IrNi<sub>3</sub>Ge<sub>2</sub>Si<sub>2</sub> (#6), (001) in-plane biaxial strain of +1% by DFT (PBEsol) -> longest Ge–X distance (X = first-shell neighbor) 2.811 Å, (001) out-of-plane strain -1.056 %